Computed values

| Formula | Space group | Case | Method | Theoretical band gap [eV] | observed |
|---|---|---|---|---|---|
| CoNiAs | P-62m | (10-10) surface, 10.4 Å film | AM05 | 0.00 | - |
| V<sub>2</sub>Co<sub>3</sub> | P2<sub>1</sub>/m | - | AM05 | 0.00 | - |
| L10 AuCu | P4/mmm | (101) surface, 15.5 Å film | DFT (r2SCAN) | 0.00 | - |
| Sc<sub>2</sub>Sb<sub>2</sub>Se<sub>3</sub>Te<sub>3</sub> | Cm | - | HSEsol+SOC | 0.71 | - |
| Y6Pd4MgGa | I4/mmm | - | DFT (PBEsol) | 0.00 | - |
| In<sub>2</sub>SeS | P2/m | - | hybrid DFT (HSE06) | 1.17 | - |
| TaPd | P4/nmm | (110)-oriented surface, 7.0 Å slab | hybrid DFT (HSE06) | 0.00 | - |
| PtAu | Cmmm | (100)-oriented surface, 6.9 Å slab | HSEsol | 0.00 | bulk Au0.5Pt0.5 (alloy): band gap 0 eV (metallic, no gap) |
| MgYZn<sub>2</sub>In | F222 | - | DFT (r2SCAN) | 0.00 | - |
| RbNbCl<sub>6</sub> | R-3m | - | r2SCAN+rVV10 | 2.11 | - |
| MgMo4Ir5 | P4/mmm | (110) surface, 5.9 Å film | HSE03 | 0.00 | - |
| CuPbAsO4 | P-1 | - | hybrid DFT (HSE06) | 3.29 | - |